BaSnTe2 (R-3m, #166)
functional: WC
CBM effective mass: 0.20 mₑ

PbZnTe2 (Cm)
functional: DFT-LDA
calculated E_gap: 0.4 eV

CaZn3SeTe3 (R3m), at 6 GPa
functional: DFT (PBEsol)
volume: 27 A^3/atom

Ag8Al (I4/mmm), -1.5% biaxial strain in the (110) plane
functional: hybrid DFT (HSE06)
mean density of states in a window of roughly ±0.2 eV centred on EF: 0.235 states/eV per atom
energy difference ΔE with respect to the unstrained lattice: 2.468 meV atom⁻¹
mean in-plane stress σ∥ (positive = tensile): -1.501 GPa

RbSrRhF6 (P312)
functional: PET-MAD-S 1.6 (machine-learned potential)
bulk elastic modulus: 52 GPa

Cs2LiTlCl6 (Fm-3m), +0.5% biaxial strain in the (001) plane
functional: SevenNet-l3i5 (machine-learned potential)
energy difference ΔE with respect to the unstrained lattice: 0.089 meV atom⁻¹
mean in-plane stress σ∥ (positive = tensile): 0.096 GPa

MgScPt (I4mm, #107)
functional: DFT (PBEsol)
C13: 69.02 GPa
C33: 88.03 GPa
C44: 49.68 GPa
direction-averaged Drude plasma frequency: 3.762 eV
Drude ħω_p (ab-plane component): 4.209 eV
intraband plasma frequency ωp (E ∥ c): 2.650 eV

InAlP2 (C2/m, #12)
functional: HISS
mean density of states in a window of roughly ±0.4 eV centred on EF: 0.299 states/eV per atom

B2Al4P5As (P3m1, #156), (0001) in-plane biaxial strain of +1.5%
functional: r2SCANh
volume: 18 A^3/atom

La2Al2O2Se3S (Pmc21, #26)
functional: TASK
CBM effective mass: 0.91 mₑ

chalcopyrite ZnGeSb2
functional: DFT (r2SCAN)
calculated E_gap: 0.2 eV

V4Pt (R-3m, #166)
functional: MS1
formation energy from the elements: -0.4 eV/atom